DFT results

LAK on r2SCAN geometries predicts that an O atom (bonded to 2 In and 2 Ga at 1.89 to 2.34 Å) in amorphous In-Ga-Zn oxide (In:Ga:Zn = 1:2:1) (defect-free, quenched sample 6) (remark: such values missed their lab check; a learned potential made the glass) has a C_Q(¹⁷O) of -2.60 MHz.
LAK on r2SCAN geometries predicts that an O atom (bonded to 3 Ga; 3.10 Å from the defect) at interstitial H (charge -1; as a hydroxyl; nearest metals Ga at 2.5 Å, Ga at 2.5 Å, Ga at 2.8 Å, Ga at 2.9 Å and Ga at 3.1 Å) in amorphous-phase Ga2O3 (remark: such values missed their lab check; a learned potential made the glass; metals trap two of the electrons) has a C_Q(¹⁷O) of 5.59 MHz.
LAK on r2SCAN geometries gives an O atom (bonded to 3 In and 1 Zn; 3.60 Å from the defect) at interstitial H (charge -1; as a hydroxyl; nearest metals Zn at 2.2 Å, In at 2.4 Å, In at 2.5 Å, In at 2.7 Å and In at 3.1 Å) in a-In-Zn-O (cation ratio In:Zn = 5:1) (remark: such values missed their lab check; a learned potential made the glass; the structure isn't a minimum in HSE06; it may ionize in a larger cell; metals trap two of the electrons, and in HSE06 such forms are almost never as stable as charge +1; includes a lasting rearrangement of the glass) a C_Q(¹⁷O) of 2.64 MHz.
LAK on r2SCAN geometries gives an O atom (bonded to 4 Zn; 2.99 Å from the defect) at interstitial H (charge -1; as H on metal; nearest metals Zn at 1.7 Å, Zn at 2.0 Å, Zn at 2.4 Å, Zn at 2.5 Å and Zn at 2.9 Å) in a-Ga-Zn-O (cation ratio Ga:Zn = 1:5) (remark: such values missed their lab check; a learned potential made the glass; usually not the lowest form at this charge) a C_Q(¹⁷O) of -1.21 MHz.
LAK on r2SCAN geometries gives an O atom (bonded to 2 In and 2 Zn; 3.72 Å from the defect) at interstitial H (charge +1; as a hydroxyl; nearest metals Zn at 2.3 Å, Zn at 2.5 Å, In at 2.7 Å, In at 2.7 Å and In at 2.7 Å) in a-In-Zn-O (cation ratio In:Zn = 1:2) (remark: such values missed their lab check; a learned potential made the glass) a C_Q(¹⁷O) of 4.54 MHz.
LAK on r2SCAN geometries gives an O atom (bonded to 1 In and 3 Zn at 1.95 to 2.13 Å) in a-In-Zn-O (cation ratio In:Zn = 1:1) (quenched structure 7, no defects) (remark: such values missed their lab check; a learned potential made the glass) a C_Q(¹⁷O) of 2.08 MHz.
HSE06 on r2SCAN geometries predicts that an O atom (bonded to 1 Ga and 2 Zn; 3.57 Å from the defect) at interstitial H (charge +1; as a hydroxyl; nearest metals Zn at 2.4 Å, Ga at 2.4 Å, Zn at 2.4 Å, Ga at 2.6 Å and Zn at 3.0 Å) in a-Ga-Zn-O (cation ratio Ga:Zn = 1:1) (remark: such values missed their lab check; a learned potential made the glass) has a C_Q(¹⁷O) of 5.41 MHz.
r2SCAN with semicore states predicts that an O atom (bonded to 3 Ga at 1.86 to 2.00 Å) in a-In-Ga-O (cation ratio In:Ga = 1:2) (quenched structure 6, no defects) (remark: such values missed their lab check; a learned potential made the glass) has a C_Q(¹⁷O) of 5.58 MHz.
LAK on r2SCAN geometries gives an O atom (bonded to 2 In and 1 Ga; 3.54 Å from the defect) at an O vacancy holding one H (charge -1; as H on metal; the missing O was bonded to 1 In and 2 Ga; nearest metals Ga at 1.3 Å, Ga at 2.0 Å, In at 2.2 Å, Ga at 3.5 Å and Ga at 3.6 Å) in amorphous In-Ga oxide (In:Ga = 1:5) (remark: such values missed their lab check; a learned potential made the glass; metals trap two of the electrons, and in HSE06 such forms are almost never as stable as charge +1) a C_Q(¹⁷O) of 1.76 MHz.
HSE06 on r2SCAN geometries gives an O atom (bonded to 1 In, 1 Ga and 1 Zn; 1.54 Å from the defect) at interstitial H (charge -1; as a hydroxyl; nearest metals Zn at 2.3 Å, Zn at 2.4 Å, In at 2.6 Å, Ga at 2.6 Å and Ga at 2.7 Å) in amorphous In-Ga-Zn oxide (In:Ga:Zn = 2:3:1) (remark: such values missed their lab check; a learned potential made the glass; metals trap two of the electrons, and in HSE06 such forms are almost never as stable as charge +1; includes a lasting rearrangement of the glass) a C_Q(¹⁷O) of -3.79 MHz.
LAK on r2SCAN geometries gives an O atom (bonded to 2 Ga and 1 Zn at 1.86 to 1.99 Å) in a-InGaZnO (In:Ga:Zn = 1:1:2) (quenched structure 8, no defects) (remark: such values missed their lab check; a learned potential made the glass) a C_Q(¹⁷O) of 4.78 MHz.
LAK on r2SCAN geometries predicts that an O atom (bonded to 2 Ga and 1 Zn; 1.94 Å from the defect) at interstitial H (charge -1; as a hydroxyl; nearest metals Ga at 2.3 Å, Zn at 2.4 Å, Zn at 2.7 Å, In at 2.8 Å and Ga at 2.8 Å) in a-InGaZnO (In:Ga:Zn = 1:3:2) (remark: such values missed their lab check; a learned potential made the glass; metals trap two of the electrons, and in HSE06 such forms are almost never as stable as charge +1; includes a lasting rearrangement of the glass) has a C_Q(¹⁷O) of 3.84 MHz.
r2SCAN gives an O atom (bonded to 2 Ga and 1 Zn; 3.03 Å from the defect) at an O vacancy holding two H (charge +2; as one H on metal and a hydroxyl; the missing O was bonded to 1 In, 1 Ga and 2 Zn; nearest metals Zn at 1.9 Å, Zn at 2.0 Å, Ga at 2.2 Å, In at 2.4 Å and Ga at 3.5 Å) in a-InGaZnO (In:Ga:Zn = 1:4:1) (remark: such values missed their lab check; a learned potential made the glass; the structure isn't a minimum in HSE06) a C_Q(¹⁷O) of 3.86 MHz and a quadrupole asymmetry parameter η of 0.87.
LAK on r2SCAN geometries predicts that an O atom (bonded to 2 In and 2 Zn at 2.01 to 2.42 Å) in a-In-Zn-O (cation ratio In:Zn = 2:1) (quenched structure 7, no defects) (remark: such values missed their lab check; a learned potential made the glass) has a C_Q(¹⁷O) of -4.18 MHz.
LAK on r2SCAN geometries gives an O atom (bonded to 2 In and 1 Ga; 3.26 Å from the defect) at an O vacancy holding one H (charge +1; as H on metal; the missing O was bonded to 2 In and 1 Ga; nearest metals Ga at 1.7 Å, In at 2.2 Å, In at 2.3 Å, In at 3.6 Å and In at 3.7 Å) in amorphous In-Ga oxide (In:Ga = 1:1) (remark: such values missed their lab check; a learned potential made the glass) a C_Q(¹⁷O) of 3.49 MHz.
LAK on r2SCAN geometries gives an O atom (of a hydroxyl; neighbours Zn at 1.89 Å (which has 4 O), Zn at 1.97 Å (5 O); H at 0.968 Å; 0.97 Å from the defect) at interstitial H (charge -1; as a hydroxyl; nearest metals Zn at 2.4 Å, Zn at 2.5 Å, Ga at 2.9 Å, Ga at 3.2 Å and In at 3.3 Å) in a-InGaZnO (In:Ga:Zn = 3:1:2) (remark: such values missed their lab check; a learned potential made the glass; it may ionize in a larger cell; metals trap two of the electrons, and in HSE06 such forms are almost never as stable as charge +1; includes a lasting rearrangement of the glass; the sign means little, as η is near 1) a C_Q(¹⁷O) of -6.87 MHz and a quadrupole asymmetry parameter η of 0.94.